Calculated properties

r2SCAN predicts that Sr2CdZrS5 [Cmc21, #36] has a m_e* along a of 0.27 mₑ, an electron effective mass along c of 1.6 mₑ and an electron effective mass m_e* along the b direction of 12 mₑ. r²SCAN+rVV10 gives KCmSiS4 [P21, #4] an electron effective mass at 9° from the a axis of 9.2 mₑ and an electron effective mass at 9° from c* of 22 mₑ. r²SCAN+rVV10 gives Ca5Te4Se [Immm, #71] an electron effective mass m_e* along the b direction of 0.35 mₑ, a m_e* along a of 0.39 mₑ and an electron effective mass along c of 0.45 mₑ. r²SCAN+rVV10 predicts that AuInTe2 [Pccm, #49] has an electron effective mass along c of 0.21 mₑ, an electron effective mass m_e* along the b direction of 0.26 mₑ and a m_e* along a of 0.34 mₑ. r2SCAN gives HoB12H12 [C2/c] an electron effective mass m_e* along the b direction of 1.1 mₑ, an electron mass in a direction 16° away from the perpendicular to the b–c plane of 1.8 mₑ and an electron mass 16° off the c-axis of 3.2 mₑ. r²SCAN+rVV10 gives Cs4Li2BiSb [P-6m2, #187] an electron effective mass in the ab plane of 0.18 mₑ and an electron effective mass along c of 0.27 mₑ. r2SCAN predicts that Ba4Cu2O7 [P21/c] has an electron effective mass m_e* along the b direction of 4.1 mₑ, an electron mass 10° off the c-axis of 9.5 mₑ and an electron mass in a direction 10° away from the perpendicular to the b–c plane of 22 mₑ. r²SCAN+U predicts that CoNb2O6 [C2/m, #12] has an effective electron mass at 3° to the [101] direction of 0.83 mₑ, an electron effective mass m_e* along the b direction of 2.4 mₑ and an effective electron mass at 10° to the [10−1] direction of 7.1 mₑ. r²SCAN+rVV10 gives Tl2CaBr8 [C2/m, #12] an electron mass in a direction 2° away from the perpendicular to the b–c plane of 0.28 mₑ, an electron effective mass m_e* along the b direction of 0.45 mₑ and an electron mass 2° off the c-axis of 0.77 mₑ. r2SCAN gives YZnSbO [P4/nmm, #129] an electron effective mass in the ab plane of 0.85 mₑ and an electron effective mass along c of 1.3 mₑ. r2SCAN gives Tc4Si7 [P-4c2] an electron effective mass in the ab plane of 1.4 mₑ and an electron effective mass along c of 2.3 mₑ. r²SCAN+rVV10 predicts that SrYAuTe3 [Pnma] has an electron effective mass m_e* along the b direction of 0.30 mₑ, a m_e* along a of 0.95 mₑ and an electron effective mass along c of 2.4 mₑ. r2SCAN gives Ag6SeS2 [C2/m, #12] an electron mass 11° off the c-axis of 0.25 mₑ, an electron effective mass m_e* along the b direction of 0.29 mₑ and an electron mass in a direction 11° away from the perpendicular to the b–c plane of 0.38 mₑ. r²SCAN+rVV10 gives RbAg2BrCl2 [P21/m, #11] an effective electron mass at 12° to the [10−1] direction of 0.46 mₑ and an electron mass transverse to that direction of 0.53 mₑ. r²SCAN+rVV10 gives K2TlCdCl5 [Immm] a m_e* along a of 0.84 mₑ, an electron effective mass m_e* along the b direction of 1.8 mₑ and an electron effective mass along c of 5.7 mₑ. r²SCAN+rVV10 predicts that CuClF10 [P21/c, #14] has an effective electron mass at 16° to the [10−1] direction of 2.1 mₑ, an electron effective mass m_e* along the b direction of 2.4 mₑ and an effective electron mass at 19° to the [101] direction of 6.8 mₑ. r²SCAN+U gives Gd2MgCrO6 [P-1, #2] a m_e* along a of 1.4 mₑ, an electron effective mass at 12° from c* of 6.0 mₑ and an effective electron mass at 24° to the [01−1] direction of 40 mₑ. r2SCAN predicts that AlPaGeO6 [P-31c, #163] has an electron effective mass in the ab plane of 20 mₑ and an electron effective mass along c of 20 mₑ. r²SCAN+rVV10 gives TbAl3Cl12 [P3112, #151] an electron effective mass along c of 36 mₑ. r2SCAN predicts that Ag3Mg2RuO6 [C2/m, #12] has a m_e* (⊥ ab) of 1.8 mₑ, a m_e* along a of 2.3 mₑ and an electron effective mass m_e* along the b direction of 2.9 mₑ. r2SCAN gives NdSbO4 [P21/c, #14] an electron effective mass m_e* along the b direction of 0.48 mₑ, an electron effective mass at 6° from c* of 0.55 mₑ and an electron effective mass at 6° from the a axis of 0.73 mₑ. r²SCAN+U predicts that Ca4FeGa3O10 [P21/c, #14] has a m_e* along a of 44 mₑ and an electron effective mass m_e* along the b direction of 46 mₑ. r2SCAN predicts that CaTiS3 [P1] has an electron effective mass at 6° from the a axis of 0.49 mₑ, an effective electron mass along a direction 8° from [010] of 2.8 mₑ and an electron effective mass at 2° from c* of 31 mₑ. r²SCAN+rVV10 predicts that La7RuBr12 [R-3, #148] has an electron effective mass in the ab plane of 9.8 mₑ and an electron effective mass along c of 7.0 mₑ.